DFT results

crystal	symmetry	case	theory	result
Sb4Te3Se3	Cm	(20-1) surface	r2SCAN+rVV10	surface energy 0.35 J/m2
tetragonal MoBa3O6	No. 83	no spin	r2SCANh	volume 16.6 Å³/atom
orthorhombic WMgYO5	No. 55	neutral W vacancy	r2SCAN	change of the net moment by a vacancy 0.00 μB
orthorhombic ScAgCl4	No. 65	(110) slab	r2SCAN	surface energy 0.15 J/m2
orthorhombic Os3Nd2SrSi9	No. 42	(111) slab	r2SCAN	surface energy 1.47 J/m2
orthorhombic Ge2SiO6	No. 72	-	r2SCAN+rVV10	energy of formation -2.17 eV/atom
rhombohedral Hg2CaO2	No. 166	-	r2SCAN	volume 19.6 Å³/atom
rhombohedral TaMg2BiO6	No. 146	(0001) slab	r2SCAN	surface energy 1.13 J/m2
cubic MoAgO3	No. 221	(210) slab	r2SCAN	work function 4.70 eV
rhombohedral iron diboride	No. 166	-	r2SCAN	shear modulus 203 GPa; Young's modulus 469 GPa
tetragonal In2ZnGeN4	No. 81	-	HSE06	calculated band gap 1.13 eV
tetragonal Ti2Y2Ge2N	No. 139	-	r2SCAN	net moment 0.19 μB/atom